Calculated properties

r2SCAN+rVV10 gives the reaction N-AlCl2* + NH3 + NH3 → N-AlCl(NH2)* + NH3·HCl (co-reactant's ligand exchange; following N-H* + AlCl3 → N-AlCl2* + HCl; the grafted Al is bonded to one N and two NH2 of the surface) on β-Si3N4(0001) with 6.0 NH2 and 6.0 NH per nm² (1.50 nm² cell) (remark: not checked against measurements) an adsorption energy of both molecules together, before reaction, negative if bound of -0.80 eV.

RPBE//r2SCAN+rVV10 predicts that the etch step (*Si)2(*SiH)Si(NH2) + HF(g) + H2O(g) → (*Si)2SiF(NH2) + *SiH2 + H2O(g) (HF breaking the Si-Si dimer bond, with H2O as the proton's relay) on silicon (100)-(2×1) surface whose dimers each carry one NH₂ and one H, with NH₂ always on the same side of the row (1.18 nm² supercell) (remark: not checked against measurements) has a total binding energy of the two coadsorbed reactants relative to the free molecules and surface (negative if bound) of -0.60 eV.

HSE06-D3(BJ)//r2SCAN+rVV10 gives the etch step (*O)3Si(OH) + HF(g) + HF(g) → (*O)3SiF + HF(g) + H2O(g) (HF replacing OH, with a second HF as the proton's relay) on amorphous SiO₂ with an OH coverage of 4.1 nm⁻² (initial d(Si–O) = 1.59, 1.61, 1.64, 1.65 Å at one Si site, 1.45 nm² supercell) (remark: not checked against measurements; one patch of a glass that a learned potential made; one site of one small amorphous model; the surface is metastable, as it has a lower form) a total binding energy of the two co-adsorbed molecules before reaction (negative if bound) of -1.36 eV, a reaction energy from the separated reactants to the separated products of -0.07 eV, an E_rxn at the best site found, isolated reactants to isolated products of -0.24 eV, a reaction energy to the adsorbed products, referenced to the separated reactants, excluding desorption of -0.80 eV and a total desorption energy of both gaseous products of 0.74 eV.

HSE06-D3(BJ)//r2SCAN+rVV10 with a ωB97M-V cluster correction gives the etch step (*Ge)2(*GeH)GeF + HF(g) + H2O(g) → (*Ge)2GeF2 + *GeH2 + H2O(g) (HF breaking the Ge-Ge dimer bond, with H2O as the proton's relay) on H/Ge(100)-(2×1) with H-Ge-Ge-H dimers (1.28 nm² supercell) (remark: not checked against measurements) a total binding energy of the two coadsorbed reactants relative to the free molecules and surface (negative if bound) of -0.94 eV.